GaAl₃P₄ (P4̄3m), Cd_Ga, atomically ordered alloy; DD-RSH-CAM (remark: this charge state isn't settled); nearest-neighbor Cd-P distance (charge state +1): 2.50 Å; displacement of Cd from the lattice site in charge state +1: 0.07 Å; nearest-neighbor Cd-P distance (charge state 0): 2.50 Å; displacement of Cd from the lattice site in charge state 0: 0.05 Å; nearest-neighbor Cd-P distance (charge state -1): 2.52 Å; displacement of Cd from the lattice site in charge state -1: 0.01 Å